1. tetragonal SrZnSn3 (space group I4mm): PBEsol (remark: without LO-TO splitting) ω_max(Γ) 181 1/cm
2. cubic IrAsTe (space group P213): r2SCAN G_Hill 102.4 GPa, VRH-averaged elastic modulus E 251.0 GPa, C11 327.2 GPa, C12 65.53 GPa, C44 86.81 GPa
3. NaTlSe2 (space group R-3m): BEEF-vdW enthalpy of formation -0.51 eV/atom
4. tetragonal ZrZnSn2 (space group P4/mmm): r2SCAN DOS near EF (about ±0.2 eV) 0.497 states/eV per atom, ⟨vF⟩ 7.239 10⁵ m/s